Crystal, System, Theory, Remark, Result
the reaction AlHCl* → AlCl* + H* on Cu(111), -, r2SCAN+rVV10//rev-vdW-DF2, the same calculation in rev-vdW-DF2 missed its lab check, E_a from the adsorbed reactant 0.05 eV
PH3 adsorbate on F-modified α-cristobalite SiO2(101) (F: 4.9 nm⁻²), "adsorbed without dissociation, 0.61/nm²", r2SCAN+rVV10, not checked against measurements, "adsorption energy, negative when adsorption is favourable -0.25 eV"
"SiF2I adsorbed on the NiSi (010) facet terminated by nickel and silicon (b axis shortest, c axis longest)", -, rev-vdW-DF2, -, shortest bond from adsorbate Si to surface Si 2.34 angstrom; minimum bond length from adsorbed-species iodine to surface nickel 2.70 angstrom; maximum F-Si bond length within the adsorbate 1.61 angstrom; intra-adsorbate Si–I bond length 2.54 angstrom
low-density amorphous InGaZnO4 (5.53 g/cm³), "Zn atom (with a share of the trapped electrons; neighbours O at 1.88 and 2.10 Å; nearest metal Ga at 2.50 Å; 1.52 Å from the defect) at an O vacancy (charge 0; the missing O was bonded to 2 In, 1 Ga and 1 Zn; nearest metals Zn at 1.5 Å, Ga at 1.6 Å, In at 2.3 Å, In at 2.6 Å and Zn at 3.8 Å)", r2SCAN ΔSCF, not checked against measurements; a learned potential made the glass, Zn 2p XPS binding energy shift vs. the mean over Zn atoms in the defect-free film 0.53 eV
polar orthorhombic Hf0.5Zr0.5O2 (space group Pca2_1) with 12.5% of the cations replaced by Y and 12.5% by Nb, "zero stress, single Hf12Zr12Y4Nb4O64 SQS, single domain, axis 1 ∥ long axis, axis 3 ∥ P (fluorite reference)", r2SCAN+rVV10, not checked against measurements, stiffness coefficient C11 340 GPa; stiffness coefficient C22 375 GPa; stiffness coefficient C33 360 GPa; stiffness coefficient C23 120 GPa; stiffness coefficient C13 97 GPa; stiffness coefficient C12 130 GPa
interstitial H near SiO2 on Si-strained Si0.75Ge0.25(001), "6.8 Å into the Si0.75Ge0.25 from interface 2, bonded to 1 Ge + 1 Si at charge +1, bonded to 1 Si at charge -1, Fermi level at the VBM of Si0.75Ge0.25, against H2 molecules", HISS, one site in one model; its depth differs with its charge; not checked against measurements, formation energy of the defect with charge q = -1 2.42 eV
the reaction Cu(CH3CH(CH2)CH3)* → Cu(CH3C(CH2)CH3)* + H* on Al-terminated θ-CuAl2(001), -, rev-vdW-DF2, "this method missed its lab check; the barrier may be too low, as DFT didn't follow the whole path", E_a from the adsorbed reactant 0.71 eV
H2O on the (10-11) surface of ruthenium, -, r2SCAN+rVV10//rev-vdW-DF2, the same calculation in rev-vdW-DF2 missed its lab check, "surface binding energy of the adsorbate, E_b (negative if bound) -0.78 eV"